With r²SCAN, we obtain for Si-terminated CoSi2(111)/β-Si3N4(0001) coincidence interface with Mo on the Co site (most stable site, one solute atom per 0.49 nm², matched at 4:1 surface cells, rotated by 0°, Si3N4 strained by -1.2% and -1.2%) (remark: an idealized interface, with no sites tried inside the Si3N4) a shortest Mo-Si distance from the solute of 2.46 Å, a shortest Mo-Co distance from the solute of 3.26 Å, a Bader charge of the Mo solute of 0.08 e and a Voronoi volume of the Mo solute of 15.6 Å³.